Calculated properties

crystal & symmetry & case & theory & remark & result \\
\hline
K$_2$CrH$_2$F$_8$ & P2$_1$/c & - & HSE & - & high-frequency relative permittivity 2.01; index of refraction (n) 1.42; Δn 0.039; R (below E$_g$) 0.030; electronic contribution to the polarizability 10.6 Å³ per formula unit \\
HfZr2Pd4As4 & Pm & - & r²SCAN with spin–orbit coupling & The undoped crystal's own electrons and holes change the coefficient by 10 μV/K or more up to 10²⁰ per cm³ at 300 K, up to 10²¹ at 600 K and up to 10²¹ at 900 K, and the second set's often at heavier doping and lower temperature too. Those values, of which some even have their sign reversed, hang on the overlap, and on giving electrons and holes the same relaxation time. r2SCAN can close a real gap. HSE06 gives these bands no gap & undoped thermopower S at 300 K with relaxation time inversely proportional to the DOS 7 μV/K; undoped thermopower S at 600 K with relaxation time inversely proportional to the DOS 12 μV/K; undoped thermopower S at 900 K with relaxation time inversely proportional to the DOS 17 μV/K \\
Hf$_2$RuPdSb$_2$ & I-42d & - & r²SCAN & - & high-frequency relative permittivity 16.1; ionic dielectric constant 6.65; index of refraction (n) 4.01; Δn 0.023; R (below E$_g$) 0.361; electronic contribution to the polarizability 24.9 Å³ per formula unit \\
NaLiB$_2$N$_2$H$_{10}$ & P-1 & - & r²SCAN & - & first moment of the normalized sodium partial phonon density of states 146 cm⁻¹; first moment of the normalized lithium partial phonon density of states 348 cm⁻¹; first moment of the normalized boron partial phonon density of states 642 cm⁻¹; first moment of the normalized nitrogen partial phonon density of states 543 cm⁻¹; first moment of the normalized hydrogen partial phonon density of states 1491 cm⁻¹ \\
CsClO$_4$ & Pnma & - & r²SCAN & without LO-TO splitting & ω$_{max}$(Γ) 1180 cm⁻¹ \\
K$_2$Zn$_4$Mn$_2$Si$_4$O$_{15}$ & Imm2 & absolute temperature 300 K & r²SCAN+U & - & frequency at which the normalised accumulated lattice thermal conductivity reaches 50% 57 cm⁻¹; frequency at which the normalised accumulated lattice thermal conductivity reaches 90% 155 cm⁻¹ \\
TmMo$_6$S$_8$ & R-3 & sulfur 2p core state, reference: 2H-TaS2, in space group 194 & r²SCAN & - & binding energy with respect to E$_F$ 161.51 eV; ΔBE 0.70 eV; initial-state core-level shift 0.60 eV; relaxation contribution to the binding energy shift 0.10 eV \\
hexagonal WC & - & absolute temperature 600 K & r²SCAN & - & median phonon MFP for thermal transport 240 nm; median group velocity of heat-carrying phonons 3.1 km/s; median relaxation time of heat-carrying phonons 61 ps \\
DyPt3B & P4mm & electrons & r²SCAN with spin–orbit coupling & The undoped crystal's own electrons and holes change the coefficient by 10 μV/K or more up to 10²¹ per cm³ at 300 K, up to 10²¹ at 600 K and up to 10²¹ at 900 K, and the second set's often at heavier doping and lower temperature too. Those values hang on the overlap, and on giving electrons and holes the same relaxation time. r2SCAN can close a real gap. In the DFT code and without spin-orbit coupling, HSE06 gives these bands no gap & (PF/τ)_max (300 K) 0.31 ×10¹⁰ W/(m K² s); (PF/τ)_max (600 K) 0.74 ×10¹⁰ W/(m K² s); (PF/τ)_max (900 K) 0.90 ×10¹⁰ W/(m K² s) \\
PdV$_2$O$_6$ & C2/c & - & r²SCAN & - & effective LO phonon energy ħω_LO 86 meV \\
Na3SbO3 & I-43m & - & r²SCAN & - & highest polar LO phonon frequency 663 cm⁻¹ \\
Mg2Ta2O7 & P-1 & - & r²SCAN & - & first moment of the normalized magnesium partial phonon density of states 329 cm⁻¹; first moment of the normalized tantalum partial phonon density of states 183 cm⁻¹; first moment of the normalized oxygen partial phonon density of states 460 cm⁻¹ \\